crystal & system & method & remark & result \\
\hline
amorphous Al2O3 with 7.2 F per nm² & C atom (bonded to 2 O and C) of intact adsorbed acetic acid, coverage 0.90 per nm² & r2SCAN on r2SCAN+rVV10 geometries & one small patch, and a learned potential made the glass; the surface is metastable, as it has a lower form & Bader charge of C (ground state) 1.60 e \\
clean (010)-oriented NiSi surface (Pnma convention, b shorter than a and c) & C atom (in C8H13Pt; bonded to H, 2 C and Pt; one of 4 alike) of reacted Pt(MeCp)Me3 (split into C8H13Pt (on Si) and CH3 (on Si)), adsorption density 0.89 nm⁻² & r2SCAN on r2SCAN+rVV10 geometries & the thin slab distorts; the surface is metastable, as it has a lower form; other products may be lower; the hole is probably overscreened in this small cell; a charge-transfer final state, so the main line may lie higher & Bader charge of C (with the core hole, counting its charge) -1.22 e; adsorbate's gain of Bader electrons with the core hole (which overstates the charge transfer) 0.59 \\